At the PBEsol on HSE06 bands + spin-orbit coupling level, Mg₃ZnO₄ (space group C2/m, #12) ((010) in-plane biaxial strain of +1.6%) shows an electron mobility at 300 K (mean over directions) of 222.0 cm²/(V s), an electron mobility at 300 K (in the strained plane, on average) of 227.4 cm²/(V s) and an electron mobility at 300 K (normal to the strained plane) of 211.2 cm²/(V s).
According to PBEsol on HSE06 bands + spin-orbit coupling, zinc silicon nitride (ZnSiN₂) (space group P3m1, #156) (at p = 9 GPa) has an electron mobility at 300 K (mean over directions) of 491.3 cm²/(V s), an electron mobility at 300 K (in the basal plane) of 516.6 cm²/(V s), an electron mobility at 300 K (along c) of 440.6 cm²/(V s), a hole mobility at 300 K (mean over directions) of 33.72 cm²/(V s), a hole mobility at 300 K (in the basal plane) of 43.70 cm²/(V s) and a hole mobility at 300 K (along c) of 13.77 cm²/(V s).
According to PBEsol on HSE06 bands + spin-orbit coupling, Li₄HgN₂ (space group R3̄m, #166) has an electron mobility at 300 K (mean over directions) of 198.3 cm²/(V s), an electron mobility at 300 K (in the basal plane) of 243.2 cm²/(V s), an electron mobility at 300 K (along c) of 108.4 cm²/(V s), a hole mobility at 300 K (mean over directions) of 40.95 cm²/(V s), a hole mobility at 300 K (in the basal plane) of 39.08 cm²/(V s) and a hole mobility at 300 K (along c) of 44.67 cm²/(V s).
According to PBEsol on HSE06 bands + spin-orbit coupling, MgCdS₂ (space group P4̄m2, #115) has an electron mobility at 300 K (mean over directions) of 248.2 cm²/(V s), an electron mobility at 300 K (in the basal plane) of 250.6 cm²/(V s), an electron mobility at 300 K (along c) of 243.5 cm²/(V s), a hole mobility at 300 K (mean over directions) of 19.10 cm²/(V s), a hole mobility at 300 K (in the basal plane) of 20.15 cm²/(V s) and a hole mobility at 300 K (along c) of 17.01 cm²/(V s).
According to PBEsol on HSE06 bands + spin-orbit coupling, YScAlN₃ (space group P3m1, #156) has an electron mobility at 300 K (mean over directions) of 531.9 cm²/(V s), an electron mobility at 300 K (in the basal plane) of 538.6 cm²/(V s), an electron mobility at 300 K (along c) of 518.3 cm²/(V s), an electron mobility at 300 K (along the stress) of 538.6 cm²/(V s), an electron mobility at 300 K (across the stress, on average) of 528.5 cm²/(V s) and a hole mobility at 300 K (mean over directions) of 343.2 cm²/(V s).
At the PBEsol on HSE06 bands + spin-orbit coupling level, ScAuGe (space group F4̄3m, #216) shows an electron mobility at 300 K (mean over directions) of 198.8 cm²/(V s), an electron mobility at 300 K (along the stress) of 198.8 cm²/(V s), an electron mobility at 300 K (across the stress, on average) of 198.8 cm²/(V s), a hole mobility at 300 K (mean over directions) of 756.5 cm²/(V s), a hole mobility at 300 K (along the stress) of 756.5 cm²/(V s) and a hole mobility at 300 K (across the stress, on average) of 756.5 cm²/(V s).
According to PBEsol on HSE06 bands + spin-orbit coupling, chalcopyrite silver aluminum sulfide ((110) in-plane biaxial strain of -1.2%) has an electron mobility at 300 K (mean over directions) of 324.1 cm²/(V s), an electron mobility at 300 K (in the strained plane, on average) of 324.3 cm²/(V s) and an electron mobility at 300 K (normal to the strained plane) of 323.9 cm²/(V s).
According to PBEsol on HSE06 bands + spin-orbit coupling, AlBPSb (space group P3m1, #156) has an electron mobility at 300 K (mean over directions) of 695.3 cm²/(V s), an electron mobility at 300 K (in the basal plane) of 624.6 cm²/(V s), an electron mobility at 300 K (along c) of 836.6 cm²/(V s), an electron mobility at 300 K (in the strained plane, on average) of 624.6 cm²/(V s), an electron mobility at 300 K (normal to the strained plane) of 836.6 cm²/(V s) and a hole mobility at 300 K (mean over directions) of 1257 cm²/(V s).
According to PBEsol on HSE06 bands + spin-orbit coupling, hexagonal boron nitride (at p = 4 GPa) has an electron mobility at 300 K (mean over directions) of 30.90 cm²/(V s), an electron mobility at 300 K (in the basal plane) of 44.03 cm²/(V s), an electron mobility at 300 K (along c) of 4.634 cm²/(V s), a hole mobility at 300 K (mean over directions) of 112.9 cm²/(V s), a hole mobility at 300 K (in the basal plane) of 147.4 cm²/(V s) and a hole mobility at 300 K (along c) of 43.72 cm²/(V s). When BN (hexagonal (h-BN), P63/mmc) at ambient pressure is measured, the hole mobility is 20 cm²/(V s). When BN (hexagonal, P63/mmc) at ambient pressure is measured, the electron mobility is 50 cm²/(V s).
According to PBEsol on HSE06 bands + spin-orbit coupling, GaAlBP₃ (space group P3m1, #156) has an electron mobility at 300 K (mean over directions) of 249.3 cm²/(V s), an electron mobility at 300 K (in the basal plane) of 235.6 cm²/(V s), an electron mobility at 300 K (along c) of 276.9 cm²/(V s), an electron mobility at 300 K (in the strained plane, on average) of 235.6 cm²/(V s), an electron mobility at 300 K (normal to the strained plane) of 276.9 cm²/(V s) and a hole mobility at 300 K (mean over directions) of 371.0 cm²/(V s).
According to PBEsol on HSE06 bands + spin-orbit coupling, Y₂S₂Se (space group Immm, #71) (+2.25% [010]/[100] shear strain) has an electron mobility at 300 K (mean over directions) of 54.74 cm²/(V s) and a hole mobility at 300 K (mean over directions) of 31.05 cm²/(V s).
At the PBEsol on HSE06 bands + spin-orbit coupling level, HgZn₃S₄ (space group P4̄3m, #215) shows an electron mobility at 300 K (mean over directions) of 384.0 cm²/(V s) and a hole mobility at 300 K (mean over directions) of 26.18 cm²/(V s).
At the PBEsol on HSE06 bands + spin-orbit coupling level, MgZn₃O₄ (space group P3m1, #156) shows an electron mobility at 300 K (mean over directions) of 239.2 cm²/(V s), an electron mobility at 300 K (in the basal plane) of 259.6 cm²/(V s), an electron mobility at 300 K (along c) of 198.3 cm²/(V s), an electron mobility at 300 K (along the stress) of 198.3 cm²/(V s) and an electron mobility at 300 K (across the stress, on average) of 259.6 cm²/(V s).
At the PBEsol on HSE06 bands + spin-orbit coupling level, GaAlB₂N₄ (space group Amm2, #38) ((001) in-plane biaxial strain of -1.5%) shows an electron mobility at 300 K (mean over directions) of 321.6 cm²/(V s), an electron mobility at 300 K (in the strained plane, on average) of 209.5 cm²/(V s), an electron mobility at 300 K (normal to the strained plane) of 545.9 cm²/(V s), a hole mobility at 300 K (mean over directions) of 156.3 cm²/(V s), a hole mobility at 300 K (in the strained plane, on average) of 181.7 cm²/(V s) and a hole mobility at 300 K (normal to the strained plane) of 105.3 cm²/(V s).
According to PBEsol on HSE06 bands + spin-orbit coupling, LiTiPdAl (space group F4̄3m, #216) has an electron mobility at 300 K (mean over directions) of 35.91 cm²/(V s) and a hole mobility at 300 K (mean over directions) of 55.35 cm²/(V s).
At the PBEsol on HSE06 bands + spin-orbit coupling level, Sr2CaTe3 (space group P-3m1) shows an electron mobility at 300 K (mean over directions) of 70.02 cm²/(V s), an electron mobility at 300 K (in the basal plane) of 69.99 cm²/(V s), an electron mobility at 300 K (along c) of 70.08 cm²/(V s), a hole mobility at 300 K (mean over directions) of 52.06 cm²/(V s), a hole mobility at 300 K (in the basal plane) of 50.13 cm²/(V s) and a hole mobility at 300 K (along c) of 55.94 cm²/(V s).
At the PBEsol on HSE06 bands + spin-orbit coupling level, Ca₂SbH (space group P4/nmm, #129) shows an electron mobility at 300 K (mean over directions) of 103.8 cm²/(V s), an electron mobility at 300 K (in the basal plane) of 91.59 cm²/(V s), an electron mobility at 300 K (along c) of 128.3 cm²/(V s), a hole mobility at 300 K (mean over directions) of 113.3 cm²/(V s), a hole mobility at 300 K (in the basal plane) of 72.40 cm²/(V s) and a hole mobility at 300 K (along c) of 195.2 cm²/(V s).
At the PBEsol on HSE06 bands + spin-orbit coupling level, GaAl₂N₃ (space group I4/mmm, #139) ((001) in-plane biaxial strain of -1.6%) shows an electron mobility at 300 K (mean over directions) of 252.5 cm²/(V s), an electron mobility at 300 K (in the strained plane, on average) of 284.2 cm²/(V s) and an electron mobility at 300 K (normal to the strained plane) of 189.1 cm²/(V s).
At the PBEsol on HSE06 bands + spin-orbit coupling level, ScInN₂ (space group P4̄m2, #115) shows an electron mobility at 300 K (mean over directions) of 682.4 cm²/(V s), an electron mobility at 300 K (in the basal plane) of 744.2 cm²/(V s), an electron mobility at 300 K (along c) of 558.7 cm²/(V s), an electron mobility at 300 K (along the stress) of 558.7 cm²/(V s), an electron mobility at 300 K (across the stress, on average) of 744.2 cm²/(V s) and a hole mobility at 300 K (mean over directions) of 44.85 cm²/(V s).
According to PBEsol on HSE06 bands + spin-orbit coupling, 2H-tungsten diselenide (+0.5% uniaxial deformation along [112̄0]) (remark: doubtful) has an electron mobility at 300 K (mean over directions) of 201.7 cm²/(V s), an electron mobility at 300 K (along the stress) of 198.4 cm²/(V s) and an electron mobility at 300 K (across the stress, on average) of 203.4 cm²/(V s). When unstrained WSe2 (P63/mmc) is measured, the electron mobility is 100 cm²/(V s).
At the PBEsol on HSE06 bands + spin-orbit coupling level, LiAuH₂ (space group R3̄m, #166) shows an electron mobility at 300 K (mean over directions) of 1454 cm²/(V s), an electron mobility at 300 K (in the basal plane) of 1985 cm²/(V s), an electron mobility at 300 K (along c) of 392.4 cm²/(V s), an electron mobility at 300 K (along the stress) of 392.4 cm²/(V s), an electron mobility at 300 K (across the stress, on average) of 1985 cm²/(V s) and a hole mobility at 300 K (along c) of 133.9 cm²/(V s).
According to PBEsol on HSE06 bands + spin-orbit coupling, BeZnS2 (space group Pmc21) has an electron mobility at 300 K (mean over directions) of 136.2 cm²/(V s) and a hole mobility at 300 K (mean over directions) of 70.12 cm²/(V s).